Calculated properties

a-InGaZnO$_4$ obtained at a quenching rate of 3 K ps⁻¹, O atom (neighbours In at 2.16 Å (which has 6 O), In at 2.18 Å (6 O), In at 2.19 Å (6 O); 3.76 Å from the defect) at an O vacancy (charge 0; the missing O was bonded to 2 Ga and 1 Zn; nearest metals Zn at 1.4 Å, Ga at 1.6 Å, Ga at 2.6 Å, Ga at 3.2 Å and Zn at 3.5 Å) by LAK with a full core hole on r2SCAN geometries (remark: such values missed their lab check; a learned potential made the glass) => O K-edge XAS onset shift vs. the same atom in the defect-free structure -0.59 eV, shift in the center of gravity of the O K-edge absorption relative to the same atom without the defect -0.22 eV
reaction IrHCl2⁺(g) → IrCl2(g) + H⁺(g) by ωB97M-V//ωB97X-D3(BJ) (remark: not checked against measurements) => ΔE$_{diss}$(0 K) 6.30 eV
rutile TiO2, (111) film at +3% biaxial strain, space group Cc by DFT (LDA) (remark: not checked against measurements) => ΔE$_{strain}$ relative to the unstrained structure 64.0 meV per formula unit, mean in-plane stress (positive for tension) 10.0 GPa
gaseous Hf(NH2)2, name: diamidohafnium by binary-encounter-Bethe (BEB) theory on Hartree-Fock orbitals with an ωB97M-V threshold (remark: not checked against measurements; Hartree-Fock's electronic state may differ from DFT's; the spin-orbit correction may lower a closed shell slightly too much) => k$_{iz}$ (Maxwellian, T$_e$ = 2 eV) 1.9e-15 m³/s, k$_{iz}$ (Maxwellian, T$_e$ = 3 eV) 8.1e-15 m³/s, k$_{iz}$ (Maxwellian, T$_e$ = 5 eV) 3.1e-14 m³/s, k$_{iz}$ (Maxwellian, T$_e$ = 10 eV) 1.1e-13 m³/s
symmetric Σ11 coincidence site lattice boundary with boundary plane (113) and tilt axis [1$\bar{1}$0] in face-centred cubic gold by DFT-r2SCAN => distance from the centre of the largest interstitial void to the nearest atomic nucleus 2.22 angstrom
one chromium atom on an unsupported 1T-phase PtS$_2$ monolayer with one sulfur vacancy on the upper side, landing site for approach from below by r2SCAN+rVV10 (remark: this method missed its lab check) => height above the mid-plane of the sheet -2.31 angstrom
second intermediate in the aqueous cleavage of the Si-Si bond of SiH2(OH)-SiH(SiH3)2 (a cluster model of silicon) by F⁻, 3 further explicit waters, etchant at 1 mol/L, associative path; at this point: with the bond broken and a new group on the center by ωB97M-V/SMD//B3LYP-D4 => partial charge on the central Si from IAO population analysis 1.44 e, partial charge on the leaving silicon from intrinsic atomic orbital analysis -0.45 e, Wiberg bond order (WBO) of the new silicon–fluorine bond 0.58
the reaction MoNCl4* → MoCl4* + N* on Mo/N-terminated β-Mo2N(001) by r2SCAN+rVV10//rev-vdW-DF2 (remark: the same calculation in rev-vdW-DF2 missed its lab check; may include the slab's own magnetism; the program warned about an electronic state; a much lower path may exist) => forward activation barrier from the adsorbed reactant 1.30 eV
amorphous 2:1:2 indium-gallium-zinc oxide, In atom (bonded to 5 O; to 6 O without the defect; 2.35 Å from the defect) at an O vacancy holding one H (charge +1; as H on metal; the missing O was bonded to 2 In and 2 Zn; nearest metals In at 2.1 Å, In at 2.3 Å, Zn at 2.5 Å, Zn at 3.1 Å and In at 3.7 Å) by HSE06 on r2SCAN geometries (remark: such values missed their lab check, which had only other elements; a learned potential made the glass) => quadrupole coupling constant C_Q of ¹¹⁵In -160 MHz
amorphous 1:2:1 indium-gallium-zinc oxide, O atom (bonded to 1 In, 1 Ga and 2 Zn; 3.37 Å from the defect) at interstitial H (charge -1; as H on metal; nearest metals Ga at 1.7 Å, In at 2.1 Å, In at 2.4 Å, Zn at 2.8 Å and In at 3.0 Å) by DFT-r2SCAN (remark: not checked against measurements; a learned potential made the glass; usually not the lowest form at this charge; includes a lasting rearrangement of the glass; without the cell's charged background, about 0.2 eV higher per unit of positive charge; with the core hole its sign may differ) => O 1s BE shift (initial state only) vs. mean O BE of the defect-free film -0.16 eV, O 1s binding energy shift without final-state effects, relative to the same atom in the absence of the defect -0.17 eV
clean (10$\bar{1}$0) surface of AlN, C atom (in C3H7O; bonded to 3 H and C; C-C 1.54 Å) of reacted iPrOH (split into C3H7O (on Al) and H (on N)), 1.08 nm⁻² coverage by r2SCAN ΔSCF on r2SCAN+rVV10 geometries (remark: not checked against measurements; other products may be lower) => core-level C 1s binding-energy shift (relative to C bonded to 3 H and C in gaseous iPrOH) -0.94 eV, initial-state part of the C 1s shift (relative to C bonded to 3 H and C in gaseous iPrOH) 0.82 eV, final-state (screening) part of the C 1s shift (relative to C bonded to 3 H and C in gaseous iPrOH) -1.76 eV
gas-phase reaction B(nBu)Cl2 → BHCl2 + C4H8, C4H8: 1-butene by r2SCAN-D4//PBE0-D3(BJ) (remark: not checked against measurements) => reaction enthalpy ΔH$_r$ at T = 298 K 139.3 kJ/mol
one Cu atom on free-standing monolayer 1H-MoS2 with two neighbouring S vacancies in the upper face by r2SCAN+rVV10 (remark: this method missed its lab check) => depth of the deepest binding site below the free-atom energy (positive if bound) 3.32 eV, transition-state energy for penetration relative to the free atom 0.40 eV, formation energy at the most stable site, referenced to bulk Cu 0.82 eV, saddle-point energy for Cu permeation through the sheet, relative to bulk Cu 4.54 eV, energy at the most stable site relative to an adatom on the pristine sheet -1.54 eV, saddle-point energy for permeation through the sheet, relative to an adatom on the pristine sheet 2.18 eV
amorphous Si$_3$N$_4$, surface groups: 4.3 NH$_2$/nm² + 4.3 NH/nm², reaction N-H* + MoO2Br2 → N-MoO2Br* + HBr at a full inhibitor layer of acetic acid (bound by AcOH + NH2* → C2H3O2* + NH3; 4.3 per nm²), in-plane cell area 1.16 nm² by r2SCAN+rVV10 (remark: not checked against measurements; its edge-sharing tetrahedra may be unusually reactive; one patch of a glass that a learned potential made; the slab has a lower form) => ΔE‡ relative to the separated reactants 0.50 eV, transition-state energy relative to the adsorbed state 1.49 eV, TS energy on the inhibited surface relative to that on the uninhibited surface, each at its best site 1.32 eV, ΔE$_{rxn}$ (separated reactants → adsorbed products) -0.06 eV, ΔE, separated reactants → separated products 0.00 eV
the gas-phase dissociative ionization e⁻ + Ru(O)H → RuH⁺ + O + 2 e⁻ by ωB97M-V//ωB97X-D3(BJ) (remark: not checked against measurements; a ground state's spin is unsure) => thermochemical threshold at 0 K 12.93 eV
unsupported (111) nanosheet comprising 5 cationic layers of orthorhombic Pca21-ZrO$_2$, P ∥ c, 1 HF(ads) per face, 46 Å² cell by r2SCAN+rVV10 (remark: not checked against measurements; it may have no barrier to the lower form; only metastable) => cation layer 1 effective coordination number (layers numbered from the +P face) 5.8, cation layer 2 effective coordination number (layers numbered from the +P face) 6.6, cation layer 3 effective coordination number (layers numbered from the +P face) 6.5, cation layer 4 effective coordination number (layers numbered from the +P face) 6.4, cation layer 5 effective coordination number (layers numbered from the +P face) 5.9
gas-phase dissociation BH(OMe)2⁺ → B(OMe)2⁺ + H by ωB97M-V//ωB97X-D3(BJ) (remark: not checked against measurements) => ΔE$_{diss}$(0 K) 0.26 eV
the gas-phase dissociative ionization e⁻ + TeCl(NH2) → TeCl + NH2⁺ + 2 e⁻ by CCSD(T)//ωB97X-D3(BJ) (remark: not checked against measurements) => thermochemical threshold at 0 K 13.48 eV
CH$_2$NH(ads) → CH$_2$N(ads) + H(ads) on Si-terminated Mo$_5$Si$_3$(110) by r2SCAN+rVV10//rev-vdW-DF2 (remark: not checked against measurements) => ΔE$_r$ (each adsorbed species calculated separately) -0.06 eV
interstitial H in amorphous In-Ga oxide (In:Ga = 1:5), 180-atom sample no. 8 by HISS (remark: a learned potential made the glass; not checked against measurements) => thermodynamic transition level (+1/-1) below E$_C$ (most favorable site per charge state, only hydride configurations at q = -1) -0.03 eV, +1/-1 transition level depth below the conduction band edge, from the global-minimum site of each charge state 0.21 eV
gas-phase electron-impact dissociative ionization e + MnH(CO)4 → Mn(CO)4⁺ + H + 2e by B2GP-PLYP-D3(BJ)//ωB97X-D3(BJ) (remark: not checked against measurements; a ground state's spin is unsure) => thermochemical threshold at 0 K 10.76 eV
*WO(OH)Cl$_2$ → *WO$_2$Cl$_2$ + *H on t-WSi$_2$(112) (tetragonal phase, Si-terminated) by rev-vdW-DF2 (remark: this method puts whole depositions too far uphill; the surface itself rearranges) => ΔE$_r$ (each adsorbed species calculated separately) -0.95 eV
2-atom Pd cluster on bare NiSi(010), in the setting Pnma, whose b is the shortest axis, energetically lowest form found, including reactive binding to the surface by r2SCAN+rVV10 (remark: may include a change of the surface itself; it reacts with the surface, and a lower structure may well be missing; the thin slab distorts; the surface is metastable, as it has a lower form) => smallest Pd-Pd separation within the cluster 2.97 angstrom, minimum distance to surface Si atoms 2.34 angstrom, Bader net charge on the supported cluster (positive = electron-deficient) -1.06 e, total Hirshfeld spin moment of the cluster 0.0 μB, E$_{adh}$, frozen free-cluster reference (positive = bound) 9.77 eV
tantalum cluster (n = 6) on a monolayer WSe$_2$ support, best structure from the search, no reaction with the substrate by rev-vdW-DF2 (remark: the same calculation in r2SCAN+rVV10 missed its lab check) => formation energy per metal atom (reference: bulk metal) 2.73 eV, E$_b$ = (E$_{slab}$ + n E$_{atom}$ − E$_{cluster}$/slab)/n 5.53 eV, E$_{frag}$ (3 + 3 atoms, fragments adsorbed) 6.66 eV